First-principles data

Formula; Symmetry; Case; Method; Remark; κ_l,avg (300 K, isotopically pure, BTE, r²SCAN+U) [W/m-K]
VO5S; C2, #5; temperature: 300; r2SCAN+U; without scattering by spins; 6.35
trirutile Ta2NiO6; -; -; r2SCAN+U; without scattering by spins; 6.76